Q: What does r2SCAN+rVV10//rev-vdW-DF2 give for Ru(dmpd) adsorbed on Ru(10-15) precovered with 13.3 O per nm² (1.35 nm² cell, dmpd: 2,4-dimethylpentadienyl) (remark: the same calculation in rev-vdW-DF2 missed its lab check on clean surfaces; the search may have missed a lower arrangement of the layer)?
A: The formation energy (against Ru(s), CH4(g) and H2(g)) is 6.40 eV.

Q: What does transition-state theory on HSE06-D3(BJ)//r2SCAN+rVV10 give for the reaction SiH2Cl* → SiH2* + Cl* (decomposition of an adsorbed fragment; the group's Cl moves to a surface Si atom that is three or more bonds from its site, and its Si atom bonds to a surface Si atom that is two bonds from its site) at the two atoms of one dimer (Si-SiH2Cl and Si-Cl) on otherwise clean Si(001)-(2×1) surface (A = 2.36 nm² per surface cell) (remark: r2SCAN+rVV10 missed its lab check on barriers; a state with two lone dangling bonds may have a lower, spin-polarized form; the reference surface relaxed to a lower form)?
A: The log10 of the rate constant of crossing the barrier in s⁻¹ (400 °C) is 7.7, the log10 of the rate constant of crossing the barrier in s⁻¹ (600 °C) is 8.6 and the log10 of the rate constant of crossing the barrier in s⁻¹ (800 °C) is 9.2.